Formula  Symmetry  Theory  Remark  Result
YGeBi  Cmcm  SevenNet-l3i5 (machine-learned potential)  -  incompressibility 60 GPa
Ti2AlC  R3m  PBEsol+DMFT  -  maximum PM-phase persistent d-shell moment 0.044 μB; maximum instantaneous local moment of a d shell 1.570 μB; quasiparticle mass enhancement 1/Z 1.127
Ti2GaN  R3m  PBEsol  -  near-Fermi-level density of states (DOS, window half-width ≈ 0.2 eV) 0.463 states/eV per atom; Fermi-surface average of vF 3.320 10⁵ m/s; Voigt–Reuss–Hill shear modulus 116.9 GPa; polycrystalline Young's modulus (Hill) 285.2 GPa; single-crystal elastic constant C11 326.8 GPa; single-crystal elastic constant C12 83.02 GPa
LiAg2Ga3O6  C2/m  HSE06  -  average electron effective mass 0.42 m_0
Rh4Cu  I4/m  WC  doubtful: it includes the strain energy of another functional's geometry  heat of formation 0.04 eV per atom
SnSiC  Imm2  PET-OMat-S (machine-learned potential)  -  incompressibility 100 GPa
ZrRuPdGa  F-43m  PET-OMat-S (machine-learned potential)  without LO-TO splitting  highest-frequency Γ mode without LO–TO splitting 191 1/cm
HfPtSn2S8  C2/m  HSE06  -  computed minimum direct band gap 1.690 eV